Crystal; Symmetry; Case; Method; Remark; Substitution energy E_sub [eV]
LaPtBN; P4/nmm; Zr_La center, sublattice concentration 1/8; AM05; doubtful: it includes the strain energy of another functional's geometry; 1.15
AgCN4H4; P-1; Hg_Ag center, sublattice concentration 1/4; HSE06+D3(BJ); doubtful: it includes the strain energy of another functional's geometry; 1.12
15R-SiC; R3m; Mg substituting for Si (site 4 of 5), 1 in 35; PET-OMat-S+D3(BJ) (machine-learned potential); -; 4.13
Sr2Zn5Sn3; Cmm2; Ba_Sr center (next to 4 Sn and 12 Zn), sublattice concentration 1/6; HSE06 hybrid DFT; -; -0.13
HfZrS2Se2; P2/m; Bi_Se center (next to 3 Zr), sublattice concentration 1/8; r²SCAN+rVV10; doubtful; 2.87
RbNaMg2P2; P4mm; Ba_Rb center, sublattice concentration 1/8; r2SCAN meta-GGA; -; -0.01
InGaAl2O6; R3m; Ge_Ga center, sublattice concentration 1/4; vdW-DF-cx; doubtful: it includes the strain energy of another functional's geometry; 2.38
ZrZn3; Pm-3m; Sc substituting for Zr, 1 in 8; r2SCAN meta-GGA; -; 0.08
AgCu2PS4; Pmn21; Co_Ag center, sublattice concentration 1/4; r²SCAN+rVV10; doubtful: it includes the strain energy of another functional's geometry; 0.22
Li8Pb3; C2/m; Ge_Pb center (14-fold site), sublattice concentration 1/9; r2SCAN meta-GGA; -; 0.20
LuPt2Si2; P4/nmm; Hf_Lu center, sublattice concentration 1/8; DFT-LDA; doubtful: it includes the strain energy of another functional's geometry; 1.14
Sn7Si9; Cm; B_Si center (site 3 of 9), sublattice concentration 1/27; r2SCAN meta-GGA; doubtful: it includes the strain energy of another functional's geometry; 0.68